Formula; Symmetry; System; Theory; Result
La3AuZn2; P4/mmm; -; r²SCAN; D(E) averaged from about 0.2 eV below to about 0.2 eV above E_F 0.860 states/eV per atom
monoclinic Hg4Zn3Cd3S6Te4; Cm; -; GGA-PBEsol; ΔE_mix vs. R3m Hg2Cd3S3Te2 and R3m Hg2Zn3S3Te2 0.827 meV/atom
rhombohedral Au4Zn; R-3m; (10-11) slab, film 5.0 angstroms in thickness; HISS; D(E) averaged from about 0.2 eV below to about 0.2 eV above E_F 0.254 states/eV per atom
tetragonal MgAl2O4; I41/amd; Ag at the Al position, site fraction 1/8; N12; substitution energy 9.09 eV